Compound & Symmetry & Functional & Result & expt. \\
\hline
nickel technetium oxide NiTcO$_3$ & R3, No. 146 & r2SCAN+U & density 6.50 g/cm³ & - \\
VOF2·H2O & Pc & r2SCAN+rVV10 & density 3.04 g/cm³; energy above competing phases 14 meV/atom; cohesive energy 4.63 eV/atom & - \\
hafnium boride HfB & R$\bar{3}$m, No. 166 & PBE & density 11.79 g/cm³; energy above competing phases 29 meV/atom; cohesive energy 7.06 eV/atom; states at Fermi level 0.32 per eV per atom & HfB (cubic B1, Fm-3m): density = 12.8 g/cm³ (theoretical, from lattice) \\
Na-Pd-Pb compound Na$_2$Pd$_3$Pb$_4$ & R$\bar{3}$m, No. 166 & r2SCAN & density 9.17 g/cm³; states at Fermi level 0.444 per eV per atom & - \\
lithium gold chromium fluoride LiAu$_2$CrF$_6$ & Fm$\bar{3}$m, No. 225 & r2SCAN+U & density 7.90 g/cm³; energy above competing phases 250 meV/atom & - \\
vanadium antimonide VSb$_2$ & I4/mcm, No. 140 & LDA & density 8.55 g/cm³; states at Fermi level 0.89 per eV per atom & - \\
Na$_2$Mn$_2$P$_3$O$_9$N & P2$_1$3, No. 198 & r2SCAN+rVV10 & density 3.26 g/cm³; energy above competing phases -3 meV/atom; cohesive energy 5.20 eV/atom & - \\
tetragonal LiYO$_2$ & I4$_1$/amd, No. 141 & r2SCAN & density 4.16 g/cm³; cohesive energy 5.99 eV/atom & LiYO2 (phase not stated): density = 4.12 g/cm³ \\